Computed values

LiCe(BH₄)₃Cl [I4̄3m] was studied in r²SCAN, where its avg. Bader vol. (Li) equals 3.6 Å3, its avg. Bader vol. (Ce) equals 19.3 Å3, its avg. Bader vol. (B) equals 4.0 Å3, its avg. Bader vol. (H) equals 11.1 Å3 and its avg. Bader vol. (Cl) equals 30.7 Å3. Within r²SCAN, Ti₅Mn₃ [P4/mmm] is found to have an avg. Bader vol. (Ti) of 12.0 Å3 and an avg. Bader vol. (Mn) of 18.4 Å3. Within r²SCAN, Rh2PdSb [P4/mmm] is found to have an avg. Bader vol. (Rh) of 15.4 Å3, an avg. Bader vol. (Pd) of 15.0 Å3 and an avg. Bader vol. (Sb) of 15.9 Å3. InTe [R3m] was studied in r2SCAN+rVV10, where its avg. Bader vol. (In) equals 27.6 Å3 and its avg. Bader vol. (Te) equals 43.9 Å3.